Simulation summary

optB88-vdW gives CSe2 (#136) (at 1.5 GPa) a theoretical Eg^dir of 1.715 eV.

r2SCAN gives ScMo2B6 (#191) a density of electronic states g(E) within roughly 0.4 eV on either side of the Fermi level of 0.395 states/eV per atom, a Hill-averaged shear modulus GH of 197.5 GPa, a polycrystalline Young's modulus (Hill) of 477.6 GPa, an elastic constant C11 of 597.4 GPa, an elastic constant C12 of 103.3 GPa and an elastic constant C13 of 176.4 GPa.

PBEsol gives Sr2SiGeH12 (#166) (biaxially strained by +2.4% in the (0001) plane, cell otherwise fixed) a strain energy Es of 2.900 meV per atom and an average of the two in-plane principal stresses (tension taken as positive) of 2.128 GPa.

HSE06 predicts that CsKTeSe (#156) has a volume per atom of 45.2 A^3/atom.